Calculated properties

| Compound | Space group | Functional | Share of the density of states projected onto magnetic ions at the poorer gap edge in dynamical mean-field theory (0 if there is no gap or a wide band sets it) [%] |
|---|---|---|---|
| TiVW2 | Fm-3m | r²SCAN+DMFT at 600 K with a fixed double counting | 0.00 |